| Crystal | System | Theory | Remark | Result |
|---|---|---|---|---|
| amorphous InGaZnO₄ with a low mass density of 4.75 g cm⁻³ | O atom (bonded to 2 Ga and 1 Zn; 3.56 Å from the defect) at interstitial H (charge -1; as a hydroxyl; nearest metals Ga at 2.4 Å, Zn at 2.7 Å, In at 2.7 Å, In at 2.9 Å and Ga at 2.9 Å) | r²SCAN | not checked against measurements; a learned potential made the glass; it may ionize in a larger cell; metals trap two of the electrons, and in HSE06 such forms are almost never as stable as charge +1; without the cell's charged background, about 0.2 eV higher per unit of positive charge; with the core hole its sign may differ | initial-state O 1s binding-energy shift (relative to its element's mean in the defect-free film) 0.32 eV; initial-state O 1s binding-energy shift (relative to the same atom without the defect) -0.17 eV |
| restructured a-SiO₂ terminated by free OH after adsorption of 0.7 HF molecules per nm² | 1.45 nm² cell | rev-vdW-DF2//r²SCAN+rVV10 | a rebuilt layer, which a real surface needn't reach; one patch of a glass that a learned potential made | shift of the vacuum level from the unmodified surface (against the potential deep in the slab) 0.43 eV |